Simulation summary

Zr$_{22}$UCaO$_{24}$N$_{16}$ in Pm, No. 6 / r²SCANh / theoretical density: 5.20 g cm⁻³
monoclinic gallium(II) telluride in C2/m, No. 12 / r²SCAN+rVV10 / ΔE$_f$: -0.42 eV per atom [lab value: formation enthalpy = -78 kJ/mol (298 K, calorimetry)]
NbCd$_2$Li$_3$O$_6$ in Fddd, No. 70 / r2SCAN / magnetization M: 0.00 μ_B/atom
Ga$_2$GeTe$_4$ in R$\bar{3}$m, No. 166 / r²SCAN+rVV10 (remark: without spin-orbit coupling) / calculated band gap: 0.00 eV